DFT-PBEsol predicts that a one-layer-thick CuInP₂S₆ sheet with a CuInP₂S₆-type crystal structure (at +1% biaxial strain, uniform polarization reversal at fixed lattice) (remark: not checked against measurements) has a switching barrier of 232.54 meV per 10-atom cell.
DFT (r2SCAN) predicts that Mg on the Zn site adjacent to Si on the Ga site in InGaZnO₄ (P2/m, no. 10) (Ga and Zn ordered in rows, charge +1, C1 symmetry, local vibrational mode: the 4th highest of 4) has a share of the mode's kinetic energy (on an O 1.66 Å from the defect's Si, the higher in share of 2 such) of 0.26, a share of the mode's kinetic energy (on an O 1.66 Å from the defect's Si, the lower in share of 2 such) of 0.25, a share of the mode's kinetic energy (on the defect's Si) of 0.24, a share of the mode's kinetic energy (on an O 1.68 Å from the defect's Si) of 0.10 and a share of the mode's kinetic energy (on an O 1.63 Å from the defect's Si) of 0.08.
optB86b-vdW on r²SCAN geometries predicts that Si on the Ti site in Ti₂N (P4₂/mnm, no. 136) (remark: not checked against measurements) has a solution energy (against bulk Si and bulk Ti) of 3.11 eV.
rev-vdW-DF2 on r²SCAN+rVV10 geometries predicts that one triplet O2 molecule in densified glassy SiO₂ (at one cell's lowest site, centred 2.47 Å from the nearest atom of the undisturbed glass, closest contact O to O 2.65 Å) (remark: not checked against measurements; the glass is a bond-switching model; the search can miss sites where the gas takes an electron or reacts) has a solution energy (from the free gas, negative if bound) of 0.21 eV.
r²SCAN on HSE06 geometries predicts that P on C's site next to a vacancy of C in 4H-SiC (P63mc) (4H polytype, charge +2, spin 1/2, on the quasi-cubic site of C and the quasi-cubic site of C, about C1 symmetry, nucleus: Si with 3 C at 1.83 to 1.87 Å, with the most spin) has a net spin on the atom (in its Voronoi cell) of 0.207 electrons.
PBEsol (partly with r²SCAN force constants) + T-matrix and Boltzmann transport predicts that C on the Sb site in zinc blende AlSb (charge -1, no free-carrier scattering) (remark: the same calculation in r2SCAN missed its lab check on dopants that give free carriers; the defect's scattering is probably a little low) has a lattice thermal conductivity at 300 K (1e17 defects/cm³) of 40.7 W/(m K), a lattice thermal conductivity at 300 K (1e18 defects/cm³) of 40.0 W/(m K), a lattice thermal conductivity at 300 K (1e19 defects/cm³) of 35.3 W/(m K), a lattice thermal conductivity at 300 K (1e20 defects/cm³) of 20.8 W/(m K) and a lattice thermal conductivity at 300 K (1e21 defects/cm³) of 8.07 W/(m K).
HSE06-D3(BJ)//r²SCAN+rVV10 gives the reaction Hf* + 4 F* + Hacac(g) → HfF3(acac)(g) + HF(g) at the added Hf atom (originally bonded to 6 F) on HfF₄(100) plus one HfF₄ unit (1.52 nm² cell) (remark: r2SCAN+rVV10 missed its lab check on which materials etch) an overall reaction energy per atom removed of 1.40 eV.
r²SCAN+rVV10 predicts that the reaction O-H* + O-Hf(NMe2)3* → (O)2Hf(NMe2)2* + HNMe2 (later ligand exchange; following O-H* + Hf(NMe2)4 → O-Hf(NMe2)3* + HNMe2; the grafted Hf is bonded to two O and one OH of the surface) on monoclinic HfO₂(001) ALD starting surface with 7.6 bridging hydroxyls (OH) per nm² (1.06 nm² cell) (remark: this method missed its lab check on barriers) has an activation barrier of 0.48 eV, a reverse barrier (from the adsorbed products) of 1.18 eV and an overall barrier (largest rise from any state to a later one, desorption included) of 1.27 eV.
PBE0-D3(BJ)//ωB97X-D3(BJ) predicts that the gas-phase DEA reaction LaCl₃ + e⁻ → LaCl₂ + Cl⁻ (remark: not checked against measurements) has a thermochemical threshold energy at 0 K of 1.71 eV.
ωB97M-V//ωB97X-D3(BJ) predicts that gaseous OsMe4 (name: tetramethylosmium) has a Os 5d share of the orbital emptied by vertical ionization of 87 %, a H 1s share of the orbital emptied by vertical ionization of 11 % and a root-mean-square radius of the orbital emptied by vertical ionization of 1.4 Å.
DFT (r2SCAN) predicts that F at an interstitial site in amorphous In-Ga-Zn oxide (In:Ga:Zn = 2:3:1 at. ratio) (Fermi level at the conduction band minimum, against ½F2) (remark: a learned potential made the glass; not checked against measurements) has a standard deviation over sites of the formation energy (charge -1) of 0.30 eV.
PBEsol at r²SCAN's lattice predicts that a vacancy of O next to interstitial H in wurtzite ZnO (P63mc) (charge +1, C3v symmetry, local vibrational mode: the highest of 2, 2-fold degenerate) (remark: the H fills the vacancy) has a harmonic wavenumber (72-site cell, one k-point) of 864 cm-1.
DFT-PBEsol predicts that wurtzite AlN doped with 33.3% La on the cation sites ((0001) film at +2% biaxial strain, one quasi-random Al32La16N48 cell) (remark: not checked against measurements) has a lattice constant a of 3.444 Å and a lattice constant c of 5.292 Å.
r²SCAN+rVV10 gives wurtzite-structure GaN with 6.25% anion-site occupancy by oxygen and 2.08% charge-compensating metal-site vacancies (stress-free, Ga47N45O3 cell) (remark: not checked against measurements) a lattice constant a of 3.178 Å and a lattice constant c of 5.166 Å.
ωB97M-V//ωB97X-D3(BJ) predicts that the gas-phase dissociation InH2Me⁻ → InH2⁻ + CH3 (remark: not checked against measurements) has a dissociation energy at 0 K of 1.77 eV.
RPBE on r²SCAN geometries gives Au impurity in TiAl₃ (I4/mmm, no. 139) (rich limits set by the pure elements or spontaneous vacancies, ignoring other compounds) (remark: the same calculation in r2SCAN missed its lab check; this route is in doubt) an equilibrium activation energy of diffusion by Al vacancies, from its most stable site (Ti-rich) of 2.68 eV and an equilibrium activation energy of diffusion by Al vacancies, from its most stable site (Al-rich) of 3.37 eV.
rev-vdW-DF2 predicts that the reaction BOC(CH3)(CHC(CH3)(O))* → acac* + B* on Rh(111) (acac: acetylacetonate) (remark: this method missed its lab check; a much lower path may exist) has an activation barrier from the adsorbed reactant of 1.56 eV.
harmonic transition-state theory on RPBE//rev-vdW-DF2 gives SiHOC(CH₃)(CHC(CH₃)(O))* → SiH* + acac* on Ru(101̄5) (acac: acetylacetonate) (remark: a bond is so stretched that an adsorbate may be little more than its pieces; the saddle has no imaginary mode on a rigid slab; a lower path, on which other bonds change too, may exist; the barrier may be far too high, as the path may not begin at the reactant's lowest pose; the saddle is mainly another motion than the bond's breaking) a log10 of the forward rate constant in s⁻¹ (200 °C) of 1.4, a log10 of the forward rate constant in s⁻¹ (300 °C) of 3.5 and a log10 of the forward rate constant in s⁻¹ (400 °C) of 4.9.
transition-state theory on RPBE//r²SCAN+rVV10 gives the reaction AsH3(g) → AsH2* + H* (dissociative adsorption) at the two atoms of one dimer (bare Si and bare Si) on clean Si(001)-(2×1) with one P atom in the nearest equivalent top-layer site not bonded to the reaction site (2.36 nm² cell) (remark: r2SCAN+rVV10 missed its lab check on barriers) a log10 of the rate of crossing the barrier in s⁻¹ (from the gas at 1 Torr, per free site, 400 °C) of 1.1, a log10 of the rate of crossing the barrier in s⁻¹ (from the gas at 1 Torr, per free site, 600 °C) of 1.5, a log10 of the rate of crossing the barrier in s⁻¹ (from the gas at 1 Torr, per free site, 800 °C) of 1.7 and a log10 of the rate of crossing the barrier in s⁻¹ (from the gas at 1 Torr, per free site, 1000 °C) of 1.9.
ωB97M-V/C-PCM//B3LYP-D4 gives OH⁻ attack on a Si(OH)₃-OSi(OH)₃ cluster representing SiO₂ with Si–O bond rupture in aqueous medium (4 further explicit waters, etchant at 1 mol/L, associative path) (remark: this method missed its lab check) a Gibbs energy barrier at 25 °C (largest rise from the reactants or any minimum reached first) of 62.7 kJ/mol and a log10 of the Eyring rate per bond in s⁻¹ (25 °C, 1 mol/L of etchant) of 1.8.
r²SCAN+rVV10 predicts that a shorted capacitor of polar (Pca21) Hf0.5Zr0.5O2 (001) between RuAl(110) electrodes (8 cation planes thick, ordered alloy, CsCl-type RuAl strained to fit the film, abrupt single-domain model, polarization counted from cubic fluorite) (remark: the same calculation in HSE06 missed its lab check) has an electron barrier (interface that the polarization points away from) of 1.70 eV, an electron barrier (interface that the polarization points toward) of 1.57 eV, a hole barrier (interface that the polarization points away from) of 2.91 eV and a hole barrier (interface that the polarization points toward) of 3.05 eV.
r²SCAN + transition-state theory with a kT/h prefactor predicts that an O vacancy near the interface of Al2O3 on 4H-SiC(0001) (0.8 Å into the amorphous Al2O3 from interface 1, the Si face, (0001), of 4H-SiC against Al2O3, total charge +1, reaction: H in the O vacancy → the vacancy + H on a nearby anion) (remark: one path at one site in one model; not checked against measurements) has a log10 of the zero-point-corrected forward rate per second (at 125 °C) of -19.0 and a log10 of the zero-point-corrected forward rate per second (at 400 °C) of -5.7.
LAK on r²SCAN geometries gives an In atom (bonded to 6 O; 3.99 Å from the defect) at interstitial H (charge -1; as a hydroxyl; nearest metals In at 2.6 Å, In at 2.7 Å, In at 2.8 Å, In at 2.9 Å and In at 3.0 Å) in amorphous In2O3 (remark: such values missed their lab check, which had only other elements; a learned potential made the glass; metals trap two of the electrons, and in HSE06 such forms are almost never as stable as charge +1; includes a lasting rearrangement of the glass) a quadrupole coupling C_Q of ¹¹⁵In of -188 MHz.
ωB97M-V//ωB97X-D3(BJ) gives the gas-phase dissociation AlH2(iPr) → AlH2 + iPr (remark: not checked against measurements) a bond dissociation energy at 0 K of 3.08 eV.